| Crystal | Symmetry | Functional | Total magnetic moment per atom [Bohr magnetons per atom] |
|---|---|---|---|
| FeMnO<sub>3</sub> | P1, #1 | r2SCAN | 0.30 |
| Bi<sub>2</sub>BrO<sub>4</sub>Sc | P4/mmm, #123 | vdW-DF-cx | 0.00 |